crystal; symmetry; functional; bulk modulus B_0 [GPa]
AlPt5; Cmmm, orthorhombic; r2SCAN meta-GGA; 253
NNiZr3; Cmcm, orthorhombic; r2SCAN meta-GGA; 164
Nb2CuAl3; P63/mmc; r2SCAN meta-GGA; 162
SmTe3; Cmcm; r²SCAN+rVV10; 46
G-phase Co16Ge7Ta6; -; r2SCAN meta-GGA; 221
AsLa2S; P4/mmm, tetragonal; r²SCAN+rVV10; 79
Co3Fe3Ge2; Pmmm, orthorhombic; r2SCAN meta-GGA; 194
BeTe4Zn3; P-43m, cubic; r²SCAN+rVV10; 54
Pt2SrY; P4/mmm, tetragonal; r2SCAN meta-GGA; 78
Hf3MnFe8; R3m; r2SCAN meta-GGA; 154
Y4MgRh5; P4/mmm; r2SCAN meta-GGA; 118
ordered LaSn2.5Ge0.5; I4mm, tetragonal; r2SCAN meta-GGA; 52
La6YS8; Fm-3m; r²SCAN+rVV10; 76
Co2MnSi; P4/mmm, tetragonal; r2SCAN meta-GGA; 232
La2MnPd3Sn4; P-4m2, tetragonal; r2SCAN meta-GGA; 91
GeMn4Se8; F-43m, cubic; r2SCAN meta-GGA; 46